Within transition-state theory on r2SCAN+rVV10, an isolated Ag adatom on strained Cu(111) (in-plane ε_xx = ε_yy = −1.5%) (remark: not checked against measurements; only a scale, as the barrier is under 3 kT) is found to have a rate per path of hopping in the easiest direction (25 °C) of 2.9e+11 s⁻¹, a rate per path of hopping in the easiest direction (100 °C) of 3.9e+11 s⁻¹, a rate per path of hopping in the easiest direction (250 °C) of 5.4e+11 s⁻¹ and a rate per path of hopping in the easiest direction (400 °C) of 6.4e+11 s⁻¹.
atomic Zr on a single HfS2 sheet (1T polytype, isolated adatom) was studied in transition-state theory on r2SCAN+rVV10 (remark: this method missed its lab check on barriers; may depend on the cell and k-mesh; assumes that the spin changes freely along the path), where its rate per path of hopping in the easiest direction (25 °C) equals 4.9e-06 s⁻¹, its rate per path of hopping in the easiest direction (100 °C) equals 0.020 s⁻¹, its rate per path of hopping in the easiest direction (250 °C) equals 250 s⁻¹ and its rate per path of hopping in the easiest direction (400 °C) equals 48000 s⁻¹.